formula, symmetry, case, functional, remark, result, experiment
W2Zr2Se7Te, "P3m1, No. 156", -, GFN1-xTB (tight binding), doubtful: it relaxed to a cell whose proportions differ from the given one's by over 8%, density of electronic states g(E) within roughly 0.4 eV on either side of the Fermi level 0.372 states/eV per atom, -
Hf4Ti2C3N3, "Pm, No. 6", shear strain of +2.25% between the [001] and [010] directions, TPSS, -, density of electronic states g(E) within roughly 0.4 eV on either side of the Fermi level 0.269 states/eV per atom, -
Pb3C2Ge, "P21, No. 4", -, revPBE+D3(BJ), -, density of electronic states g(E) within roughly 0.4 eV on either side of the Fermi level 0.218 states/eV per atom, -
Ni4GeSi3, "P21, No. 4", at 8 GPa, r2SCAN, -, density of electronic states g(E) within roughly 0.4 eV on either side of the Fermi level 0.255 states/eV per atom, -
Nb3Mn8Al, P3m1, -2% biaxial strain in the (0001) plane, PBE, -, density of electronic states g(E) within roughly 0.4 eV on either side of the Fermi level 1.218 states/eV per atom; spin polarization around the Fermi energy 0.15 %; maximum spin magnetic moment on a single atom 0.627 Bohr magnetons; strain-induced change in total energy 12.63 meV/atom; average of the two in-plane principal stresses (tension taken as positive) -7.513 GPa, -
TiZr2Al, "R-3m, No. 166", "+1.6% [11-20] uniaxial strain, lateral dimensions fixed", PBE, -, density of electronic states g(E) within roughly 0.4 eV on either side of the Fermi level 1.009 states/eV per atom; maximum spin magnetic moment on a single atom 1.229 Bohr magnetons; strain-induced change in total energy 2.416 meV/atom; tension-positive uniaxial stress 2.493 GPa, -
Co2Pd3Si10, "I4/mmm, No. 139", under biaxial strain of -1.6% in the (001) plane, AM05, -, density of electronic states g(E) within roughly 0.4 eV on either side of the Fermi level 0.280 states/eV per atom, -
WGeSi, Amm2, +2% uniaxial strain along [010], PBE, doubtful, density of electronic states g(E) within roughly 0.4 eV on either side of the Fermi level 0.201 states/eV per atom, -
TaSiC2, "P3m1, No. 156", "-4.5% [11-20] uniaxial strain, lateral dimensions fixed", LDA, -, density of electronic states g(E) within roughly 0.4 eV on either side of the Fermi level 0.358 states/eV per atom; tension-positive uniaxial stress -19.56 GPa, -
AgBS2, "Pmc21, No. 26", -, optB88-vdW, -, density of electronic states g(E) within roughly 0.4 eV on either side of the Fermi level 0.136 states/eV per atom, -
RhCo2, "P-6m2, No. 187", -, WC, -, density of electronic states g(E) within roughly 0.4 eV on either side of the Fermi level 1.144 states/eV per atom; spin polarization around the Fermi energy -26.21 %; maximum spin magnetic moment on a single atom 1.966 Bohr magnetons, -
MoGeSi, "P21/m, No. 11", +3% axial strain in the [100] direction, PBEsol, -, density of electronic states g(E) within roughly 0.4 eV on either side of the Fermi level 0.155 states/eV per atom, -
LiPdGa2, "Pm-3m, No. 221", -, r2SCAN, -, density of electronic states g(E) within roughly 0.4 eV on either side of the Fermi level 0.289 states/eV per atom; ΔE vs. Fm-3m order 73.22 meV/atom, -
SnSi3C2Ge2, "P3m1, No. 156", under biaxial strain of +1% in the (0001) plane, LDA, -, density of electronic states g(E) within roughly 0.4 eV on either side of the Fermi level 0.123 states/eV per atom; strain-induced change in total energy 2.349 meV/atom; average of the two in-plane principal stresses (tension taken as positive) 2.387 GPa, -
CuGe2Zn3O6, P4mm, -, PBE, doubtful, density of electronic states g(E) within roughly 0.4 eV on either side of the Fermi level 0.154 states/eV per atom, -
klockmannite CuSe, P63/mmc, started as P63/mmc, PW91, -, density of electronic states g(E) within roughly 0.4 eV on either side of the Fermi level 0.342 states/eV per atom, -
Ni2AuIn3, "Cccm, No. 66", at 2.5 GPa, LDA, -, density of electronic states g(E) within roughly 0.4 eV on either side of the Fermi level 0.438 states/eV per atom, -
GeSi5C5Sn, "Cm, No. 8", -, r2SCAN, doubtful, density of electronic states g(E) within roughly 0.4 eV on either side of the Fermi level 0.077 states/eV per atom, -
CuNiSe2, "P3m1, No. 156", under biaxial strain of +1% in the (0001) plane, LDA, -, density of electronic states g(E) within roughly 0.4 eV on either side of the Fermi level 0.583 states/eV per atom, -
Ir5B4, "P63/mmc, No. 194", under biaxial strain of +3% in the (0001) plane, PBEsol, -, density of electronic states g(E) within roughly 0.4 eV on either side of the Fermi level 0.407 states/eV per atom; average of the two in-plane principal stresses (tension taken as positive) 9.309 GPa, -
HfZr2Ta3N6, "Pmm2, No. 25", -, PBE, -, density of electronic states g(E) within roughly 0.4 eV on either side of the Fermi level 0.360 states/eV per atom, -
La3TiAl2O9, Cmmm, -, WC, -, density of electronic states g(E) within roughly 0.4 eV on either side of the Fermi level 0.257 states/eV per atom; spin polarization around the Fermi energy 36.14 %; maximum spin magnetic moment on a single atom 0.590 Bohr magnetons, -
Ba2Au3Sb3O8, "R32, No. 155", -, PBE, -, density of electronic states g(E) within roughly 0.4 eV on either side of the Fermi level 0.379 states/eV per atom, -
Fe, I4/mmm, -1.5% biaxial strain in the (001) plane, PBEsol, -, density of electronic states g(E) within roughly 0.4 eV on either side of the Fermi level 1.244 states/eV per atom; maximum spin magnetic moment on a single atom 1.283 Bohr magnetons; strain-induced change in total energy 8.282 meV/atom; average of the two in-plane principal stresses (tension taken as positive) -8.801 GPa, "unstrained Fe (fcc, Fm-3m): ordered moment = 0.7 μB (for Fe, metastable fcc phase)"
GeBiGa3Te7, "P3m1, No. 156", under biaxial strain of +0.75% in the (0001) plane, r²SCAN+rVV10, "doubtful: the average over energy may be far from the value at the Fermi level itself, and can even change the other way", density of electronic states g(E) within roughly 0.4 eV on either side of the Fermi level 0.292 states/eV per atom, -
ZrTi2NbSi8, "Pm, No. 6", "+2% [100] uniaxial strain, lateral dimensions fixed", PBE, -, density of electronic states g(E) within roughly 0.4 eV on either side of the Fermi level 0.377 states/eV per atom; strain-induced change in total energy 4.396 meV/atom; tension-positive uniaxial stress 4.676 GPa, -
Fe2PtNi, "P4mm, No. 99", +3% axial strain in the [001] direction, PBEsol, -, density of electronic states g(E) within roughly 0.4 eV on either side of the Fermi level 0.802 states/eV per atom; spin polarization around the Fermi energy -40.98 %; maximum spin magnetic moment on a single atom 2.742 Bohr magnetons; tension-positive uniaxial stress 6.228 GPa, -
Sr3Nb2S7, "C2/m, No. 12", at 1 GPa, PBE, -, density of electronic states g(E) within roughly 0.4 eV on either side of the Fermi level 0.267 states/eV per atom, -
Ta3VS10, "P4mm, No. 99", at 1 GPa, vdW-DF-cx, -, density of electronic states g(E) within roughly 0.4 eV on either side of the Fermi level 0.496 states/eV per atom; spin polarization around the Fermi energy 12.40 %, -
WMoN2, "P3m1, No. 156", under biaxial strain of +1% in the (0001) plane, PBEsol, -, density of electronic states g(E) within roughly 0.4 eV on either side of the Fermi level 0.388 states/eV per atom; strain-induced change in total energy 4.525 meV/atom; average of the two in-plane principal stresses (tension taken as positive) 7.408 GPa, -
WTa3Se4Te4, P3m1, "+1.5% uniaxial strain along [0001], other dimensions held", rVV10, doubtful, density of electronic states g(E) within roughly 0.4 eV on either side of the Fermi level 0.602 states/eV per atom, -
Co2Si, Fm-3m, no spin, r2SCAN, doubtful, density of electronic states g(E) within roughly 0.4 eV on either side of the Fermi level 1.152 states/eV per atom, -